Simulation summary

crystal	space group	method	bulk modulus [GPa]
GaInMgO4	R3m, no. 160	DFT-r2SCAN	169
Co5Fe	P-3m1, no. 164	DFT-r2SCAN	204
Ni3Fe13	Amm2, no. 38	DFT-r2SCAN	182
GaZr3N	Cmcm, no. 63	DFT-r2SCAN	153
Ag2Mg3La	P6/mmm, no. 191	r²SCAN+rVV10	56
Co2TaGa	Fm-3m	r²SCAN+rVV10	225
AlTiSi	Cmcm, no. 63	DFT-r2SCAN	128
HfSc2N3	C2/m, no. 12	DFT-r2SCAN	234